Calculated properties

## WGe (No. 198), P_Ge, 12.5% P
PBE results
DOS near EF (about ±0.4 eV): 0.602 states/eV per atom

## gamma-germanium nitride, v_N[0], 28-atom cell, N-rich
PBE results
remark: doubtful: it includes the strain energy of another functional's geometry
energy of formation: 2.24 eV

## Mo2S3Se, sheet
GFN1-xTB (tight binding) results
calculated max. energy gap near EF: 1.255 eV
calculated electronic gap between occupied and empty levels: 1.255 eV

## RuIr(11-20) slab (No. 187), 8.1 Å film
BLYP results
DOS near EF (about ±0.2 eV): 1.526 states/eV per atom